Calculated properties

- orthorhombic Ba₂SrO₃ (space group Immm, No. 71): r2SCAN with the gap of HSE06, with independent particles k (film, λ = 532 nm) 0.00, film n at 532 nm 1.95
- triclinic Pb₃Ti₄SnW₄O₂₄ (space group P1, No. 1): r2SCAN with the gap of HSE06, with independent particles k (film, λ = 532 nm) 0.00, film n at 532 nm 2.65
- tetragonal SrLaTiN₃ (space group P4/nmm, No. 129): r2SCAN with the gap of HSE06, with independent particles k (film, λ = 532 nm) 0.39, film n at 532 nm 3.00
- monoclinic TiSnWO₆ (space group P2₁/c, No. 14): r2SCAN with the gap of HSE06, with independent particles k (film, λ = 532 nm) 0.26, film n at 532 nm 3.03
- monoclinic CaLaTi₂O₅N (space group Pc, No. 7): r2SCAN with the gap of HSE06, with independent particles k (film, λ = 532 nm) 0.00, film n at 532 nm 2.63
- monoclinic La₂HfTiO₄N₂ (space group Pc, No. 7): r2SCAN with the gap of HSE06, with independent particles k (film, λ = 532 nm) 0.00, film n at 532 nm 2.57